Task: estimate the PBEsol result for 1L CuInP2Se6 (CuInP2S6 prototype) (initially polar structure relaxed under +4% biaxial strain, P pointing up) (remark: the same calculation in r2SCAN+rVV10 missed its lab check).
Answer: height of the mobile cation above the layer's middle 1.310 Å